Computed values

Within BEEF-vdW on rescaled rev-vdW-DF2 geometries, outward diffusion of O at the Pd(111) surface (the most weakly bound atom of an adsorbed layer of 5.0 O atoms/nm² (3 per cell), with the others left on the surface, from its most stable site 2.15 to 4.3 Å deep to that up to 2.15 Å deep) (remark: not checked against measurements) is found to have an E_a (overall, without ZPE) of 0.85 eV.
Within r²SCAN ΔSCF on r²SCAN+rVV10 geometries, a surface O atom (bonded to Ga, and to Si of the adsorbate; 1.1 Å above the adsorbate-free surface's top heavy atom) beside reacted SiCl4 (split into Cl2Si (on O) and 2 × Cl (on Ga)) on bare (010) β-Ga₂O₃ (coverage 0.73 per nm²) (remark: its lab check passed, but had no case like this; the surface is metastable, as it has a lower form; other products may be lower) is found to have an E_B(O 1s) (adsorbate-free surface E_vac = 0, calibrated to one experimental line) of 537.11 eV, a ΔE_B(O 1s) relative to the substrate line of 0.76 eV, an initial-state contribution to the O 1s core-level shift relative to the substrate peak of 0.16 eV and a final-state term of ΔE_B(O 1s) relative to the substrate peak of 0.60 eV.
The Sr_Hf-Sc_Hf associate in HfZrO₄ (HZO) (Pc) (polar orthorhombic phase, Hf and Zr in alternate (001) planes, charge 0, spin 1/2, about C1 symmetry, nucleus: Zr with 7 O at 2.02 to 2.32 Å, 2.12 Å from the atom with the most spin) was studied in DD-PBE0 on HSE06 geometries (remark: a lower, rearranged state exists; the isotropic part lacks core polarization), where its ⁹¹Zr anisotropic hyperfine coupling constant b (A∥ = a + 2b) equals 0.85 MHz.
Within optB86b-vdW on r²SCAN geometries, an interstitial vanadium atom in ZrN (zirconium mononitride) (Fm3̄m) (remark: not checked against measurements) is found to have a solution energy of V relative to bulk V of 7.61 eV.
Within PBEsol, the band of the twist of CH2 bonded to two C (mixed with the twist of CH2 bonded to C and Si; one mode per cell) at the reacting site after the step N-H* + Si(nPr)(OMe)3 → N-Si(nPr)(OMe)2* + MeOH on β-Si3N4(0001) with 6.0 NH2 and 6.0 NH per nm² (1.5 nm² cell) (remark: such values missed their lab check in r2SCAN+rVV10; the product may have lower forms) is found to have a harm. freq. of 1271 cm-1.
Within HSE06 on r²SCAN geometries, an In atom (bonded to 4 O; 3.99 Å from the defect) at an O vacancy (charge +2; the missing O was bonded to 3 In; nearest metals In at 2.3 Å, In at 2.4 Å, In at 3.3 Å, In at 3.4 Å and In at 4.0 Å) in glassy In₂O₃ (remark: such values missed their lab check, which had only other elements; a learned potential made the glass; includes a lasting rearrangement of the glass) is found to have an indium-115 quadrupolar coupling C_Q of 277 MHz.
Within r2SCAN, the Ga_Ti-Al_Ti associate in rutile (titania) (charge -2) (remark: such values missed their lab check, which had only other elements) is found to have an initial-state Ti 2p core-level binding-energy shift relative to the perfect crystal, averaged over 2 atoms 3.1 Å from the defect center of -0.19 eV and an initial-state Ti 2p core-level binding-energy shift relative to the perfect crystal, averaged over 2 atoms 4.4 Å from the defect center of -0.01 eV.
A Ta atom (bonded to 5 O, and to O of the surface) of intact adsorbed Ta(OEt)5 on hydroxyl-covered (0001) face of alpha-Al₂O₃ bearing 15.3 bridged OH groups per square nanometre (coverage 0.73 per nm²) was studied in PBEsol ΔSCF on r²SCAN+rVV10 geometries (remark: its lab check passed, but had no case like this; its calibration, in a metal, may not carry over; less sure for a transition metal in a compound), where its E_B(Ta 4f7/2) (adsorbate-free surface E_vac = 0, calibrated to one experimental line) equals 30.00 eV.
The etch step *ZrF + HF(g) → *ZrF-F + H (on 1 O), where F is shared with Zr (HF splitting its H-F bond; once the site has reacted with 1 HF) on bare monoclinic ZrO2(-111) (1.33 nm² cell) was studied in ωB97M-V//r²SCAN+rVV10 (remark: not checked against measurements; a higher saddle may lie on the way; the saddle covers only a later part of the step; the saddle covers only part of the step), where its activation energy of the reverse reaction equals 0.06 eV.
N on O's site with added H (charge +6; 0.2 Å into the amorphous InGaZnO4 from the interface; nearest its centre are O at 1.4 Å, O at 1.9 Å and N at 1.9 Å) in a stack of amorphous SiO2 on amorphous InGaZnO4 (model 2) was studied in PBEsol on HSE06 geometries (remark: atoms' shifts narrowly missed their lab check; one small model of the interface; includes a wider rearrangement of the stack; an unsure alignment), where its O 1s ΔBE due to the defect (initial state, single atom, r = 3.8 Å from the defect centre) equals 1.12 eV, its In 3d ΔBE due to the defect (initial state, single atom, r = 4.2 Å from the defect centre) equals 1.26 eV, its Si 2p ΔBE due to the defect (initial state, single atom, r = 4.4 Å from the defect centre) equals 1.49 eV and its O 1s ΔBE due to the defect (initial state, single atom, r = 4.5 Å from the defect centre) equals 1.59 eV.
Within r²SCAN+rVV10, bare TaN(100) in the cubic structure following oxygen adsorption, 5.2 × 10¹⁴ cm⁻² O added (0.77 nm² cell) (remark: a rebuilt layer, which a real surface needn't reach; the starting surface has a lower form) is found to have a broken backbonds per supercell of 16.
an intermediate of the gas-phase protolysis PtF6 + HCl → PtClF5 + HF (triplet, whose only reacting bonds are the old Pt-F and the new H-F) was studied in ωB97X-D3(BJ), where its S − ΣS(free reactants) at 298 K, 1 bar equals -99.1 J/(mol K), its F···Cl separation in the additional bonding contact between the reactants equals 2.46 Å, its F–Cl Mayer BO (additional inter-reactant bond) equals 0.14, its Σq_Hirshfeld (atoms of reactant 1) equals -0.26 e and its net spin population on the first reactant fragment equals 1.10.
Within HSE06+rVV10 on r²SCAN+rVV10 geometries, single Sr atom on suspended 1H-MoS₂ monolayer with a 21.8° 5-7 tilt grain boundary having Mo-Mo bonds (remark: the same calculation in r2SCAN+rVV10 missed its lab check) is found to have an E_sheet + E_free atom − E_sheet+atom at the most stable site of 5.14 eV, an energy at the top of the pass-through barrier, relative to the atom far from the sheet of 1.77 eV, an energy of the lowest-energy site referenced to the adatom on the pristine sheet of -3.57 eV and an energy at the through-sheet saddle point with respect to an adatom on the defect-free sheet of 3.35 eV.
the gas-phase dissociative ionization e⁻ + In(NH2)(NHtBu)2 → In(NH2)(NHtBu) + NHtBu⁺ (rearranged) + 2 e⁻ was studied in ωB97M-V//ωB97X-D3(BJ) (remark: not checked against measurements), where its 0 K thermochemical threshold energy equals 7.78 eV.
Within transition-state theory on rev-vdW-DF2 with r²SCAN+rVV10's prefactor, a single Al adatom on bare GaAs(110) (remark: the same calculation in r2SCAN+rVV10 missed its lab check on barriers) is found to have a hop frequency per pathway in the second easiest direction at 25 °C of 370 s⁻¹, a hop frequency per pathway in the second easiest direction at 100 °C of 39000 s⁻¹, a hop frequency per pathway in the second easiest direction at 250 °C of 8e+06 s⁻¹ and a hop frequency per pathway in the second easiest direction at 400 °C of 1.5e+08 s⁻¹.
Within HSE06 on r²SCAN+rVV10 geometries, Pca2₁ HfO₂ with 6.25% Ag on cation sites, compensated by vacancies on 4.69% of O sites (stress-free, one quasi-random Hf30Ag2O61 cell, uniform polarization reversal through the tetragonal structure) (remark: the tetragonal structure is no minimum here, so the path may pass by others) is found to have a theoretical band gap (at the transition state) of 4.4 eV.
MoOCl4 adsorbed on bare monoclinic HfO2(-111) (coverage 0.76 per nm², intact) was studied in r²SCAN+rVV10 (remark: not checked against measurements), where its ΔE_ads (negative means binding) equals -3.11 eV.
Within HSE06, Sr_Sc in C-type scandium(III) oxide (on the 8a site with 6 O neighbours at a mean 2.12 Å, with the pure elements as reservoirs) (remark: a lower state may be missing; a hybrid suits this metal reservoir poorly; not checked against measurements) is found to have a formation energy with the Fermi level at midgap of 3.92 eV, a favored charge state for the Fermi level at the gap center of -1 e and an E_f(q = -1, E_F = E_VBM) of 6.78 eV.
The reaction Sn (adatom) + Si (top layer) → Sn (top layer) + Si (adatom) (an adatom's exchange into the top layer) on bare Si(001)-(2×1) surface, biaxial strain +1.5% (2.44 nm² cell) was studied in r²SCAN+rVV10 (remark: not checked against measurements), where its energy change of the reaction equals 0.16 eV.
Within RPBE//r²SCAN+rVV10, the reaction SnCl4(g) → SnCl3* + Cl* (dissociative adsorption) at the two atoms of one dimer (bare Ge and bare Ge) on Ge(001)-(2×1):Cl surface, apart from the reacting sites (2.56 nm² cell) (remark: r2SCAN+rVV10 missed its lab check on barriers) is found to have a ΔE‡ (from the adsorbed state) of 0.30 eV, a transition-state energy relative to the separated reactants of 0.55 eV, an E_a,rev (largest minimum-to-saddle rise) of 0.87 eV and an overall activation energy, largest rise from any state to a later one of 0.55 eV.
Pt(CH₂CHCH₂)₂* ⟶ Pt(CH₂CHCH₂)(CH₂CHCH)* + H* on a 15.8 nm⁻² Si-precovered, Si-terminated PtSi(011) surface (b < a < c) (1.58 nm² cell) was studied in harmonic transition-state theory on RPBE//rev-vdW-DF2 (remark: the surface itself rearranges; the layer rearranges into a higher form than its reference, and a lower one may exist; the search may have missed a lower arrangement of the layer; may be too fast, as any rise to the separated fragments isn't counted), where its log10 of the forward rate constant in s⁻¹ at 200 °C equals -2.3, its log10 of the forward rate constant in s⁻¹ at 300 °C equals 0.3, its log10 of the forward rate constant in s⁻¹ at 400 °C equals 2.2 and its log10 of the reaction probability per gas-surface collision at 300 °C equals -3.3.
Within CCSD(T)//ωB97X-D3(BJ), the CF₃⁻ + Se(CF₃) fragmentation channel in DEA to gaseous Se(CF₃)₂ (remark: not checked against measurements) is found to have a 0 K thermochemical threshold energy of 0.93 eV.
Within PBEsol on r²SCAN+rVV10 geometries, a free-standing (110) film of 6 cation layers cut from rutile (P42/mnm) TiO2 (2×1 cell, bare, doped with 1 Be for Ti and 1 O vacancy per 38 Å² cell, dopants in the second cation layer) (remark: the same calculation in r2SCAN+rVV10 missed its lab check) is found to have a segregation energy of Be from the film's middle, negative if favorable of 0.245 eV per Be.
An O atom (bonded to 3 Ga; 3.82 Å from the defect) at interstitial H (charge -1; as a hydroxyl; nearest metals Ga at 2.5 Å, Ga at 2.5 Å, Ga at 2.6 Å, Ga at 2.6 Å and Ga at 2.9 Å) in amorphous In-Ga oxide (In:Ga = 1:5) was studied in r2SCAN (remark: not checked against measurements; a learned potential made the glass; metals trap two of the electrons, and in HSE06 such forms are almost never as stable as charge +1; includes a lasting rearrangement of the glass; without the cell's charged background, about 0.2 eV higher per unit of positive charge; with the core hole its sign may differ), where its initial-state contribution to the O 1s binding energy shift from the average over O atoms in the defect-free film equals 0.29 eV and its O 1s BE shift (initial state only, same atom, defective minus pristine) equals -0.22 eV.
a freestanding Hf₀.₅Zr₀.₅O₂ membrane with (111) faces and 6 cation layers, derived from the polar oIII polymorph (Pca2_1) (polar axis c, Hf and Zr in alternate planes, with 1 × (OH⁻ added on the positive face and H⁺ added on the negative face), doped with 1 La for Hf and 1 interstitial H per 45 Å² cell, dopants in the outermost cation layer at the polarization's positive face) was studied in LDA on r²SCAN+rVV10 geometries (remark: the same calculation in r2SCAN+rVV10 missed its lab check), where its energy change on moving La from the middle of the film to the given site (negative if favorable) equals -2.563 eV per La.
A Ga atom (neighbours O at 1.83, 1.86 and 1.88 Å; H at 1.57 Å; nearest metal In at 3.05 Å; 1.57 Å from the defect) at an O vacancy with one H 3.2 Å away (charge -1; as H on metal; the missing O was bonded to 1 In, 1 Ga and 1 Zn; the metals nearest to the vacant site are In at 1.7 Å, In at 2.0 Å, In at 2.3 Å, Zn at 2.3 Å and Zn at 3.7 Å) in a-In–Ga–Zn–O with cation ratio In:Ga:Zn = 5:1:6 was studied in LAK ΔSCF on r²SCAN geometries (remark: not checked against measurements; a learned potential made the glass; the structure isn't a minimum in HSE06; metals trap two of the electrons, and in HSE06 such forms are almost never as stable as charge +1; without the cell's charged background, about 0.2 eV higher per unit of positive charge), where its Ga 2p XPS binding energy shift vs. the mean over Ga atoms in the defect-free film equals -0.03 eV.
The band of the bend of OH bonded to Hf and Si (mixed with the Si-O stretch of O bonded to Hf and Si; 2 modes per cell) at the reacting site after the step O-HfCl3* + MeNH2 → O-HfCl2(NHMe)* + HCl (earlier: HfCl4 binds at O-H and loses Cl as HCl) on α-cristobalite SiO2(101) with 4.9 single silanols per nm² (1.6 nm² cell) was studied in PBEsol (remark: not checked against measurements; another conformer than in r2SCAN+rVV10; the product may have lower forms; rough, from few k-points), where its in-plane IR intensity per cell (x + y) equals 520 km/mol.
Within r2SCAN, an In atom (bonded to 5 O; 3.61 Å from the defect) at an O vacancy holding one H (charge +1; as H on metal; the missing O was bonded to 2 Ga; nearest metals Ga at 1.8 Å, Ga at 2.0 Å, Ga at 2.7 Å, In at 3.3 Å and In at 3.6 Å) in amorphous indium gallium oxide with an atomic In:Ga ratio of 1:2 (remark: not checked against measurements; a learned potential made the glass; without the cell's charged background, about 0.2 eV higher per unit of positive charge; with the core hole its sign may differ) is found to have an initial-state contribution to the In 1s binding energy shift from the average over In atoms in the defect-free film of 0.74 eV and an In 1s BE shift (initial state only, same atom, defective minus pristine) of 0.10 eV.
Within r2SCAN, an O atom (bonded to 1 In and 2 Zn; 3.18 Å from the defect) at interstitial H (charge -1; as a hydroxyl; nearest metals Zn at 2.4 Å, In at 2.6 Å, In at 2.7 Å, Zn at 2.8 Å and In at 2.9 Å) in amorphous indium zinc oxide with an atomic In:Zn ratio of 2:1 (remark: not checked against measurements; a learned potential made the glass; it may ionize in a larger cell; metals trap two of the electrons, and in HSE06 such forms are almost never as stable as charge +1; includes a lasting rearrangement of the glass; without the cell's charged background, about 0.2 eV higher per unit of positive charge; with the core hole its sign may differ) is found to have an initial-state contribution to the O 1s binding energy shift from the average over O atoms in the defect-free film of -0.17 eV and an O 1s BE shift (initial state only, same atom, defective minus pristine) of 0.08 eV.
An O atom (bonded to 1 In and 2 Ga; 3.94 Å from the defect) at interstitial H (charge -1; as a hydroxyl; nearest metals Ga at 2.6 Å, In at 2.7 Å, In at 2.7 Å, In at 2.8 Å and Ga at 3.0 Å) in amorphous indium gallium oxide with an atomic In:Ga ratio of 2:1 was studied in HSE06 on r²SCAN geometries (remark: such values missed their lab check; a learned potential made the glass; it may ionize in a larger cell; metals trap two of the electrons, and in HSE06 such forms are almost never as stable as charge +1), where its ¹⁷O NMR quadrupolar coupling parameter C_Q equals 3.45 MHz.
The etch step Cl2(g) → 2 Cl (together on the site's own Si), with the surface's Ge-Si (the named bond) and Si-Cl parted, and Ge-Cl formed (the first reaction of Cl2 near the Si-Ge back bond of (*Ge)(*Si)SiCl2; once the site has reacted with 1 Cl2) on Si₀.₅Ge₀.₅(100)-2×1 capped with one Cl per dimer atom (1.22 nm² cell) was studied in transition-state theory on HSE06-D3(BJ)//r²SCAN+rVV10 with a ωB97M-V cluster correction (remark: r2SCAN+rVV10 missed its lab check on barriers; a higher saddle may lie on the way; another bond may react more easily; includes the strain of a crowded layer; one random arrangement of the alloy), where its log10(rate/s⁻¹) per free site, from the gas at 1 Torr and 25 °C equals -14.7, its log10(rate/s⁻¹) per free site, from the gas at 1 Torr and 250 °C equals -7.3, its log10(rate/s⁻¹) per free site, from the gas at 1 Torr and 600 °C equals -3.3, its log10 of the rate constant (s⁻¹) from the adsorbed state at 25 °C equals -8.2 and its log10 of the rate constant (s⁻¹) from the adsorbed state at 250 °C equals 0.3.
Within HSE06, Re_Sb in BiSbTe₃ (P2/m) (an ordered alloy) is found to have a nearest-neighbour distance d_NN of Re (neighbour: Te), charge +1 of 2.75 Å, a displacement of Re from the lattice site in charge state +1 of 0.22 Å, a nearest-neighbour distance d_NN of Re (neighbour: Te), charge 0 of 2.72 Å and a displacement of Re from the lattice site in charge state 0 of 0.20 Å.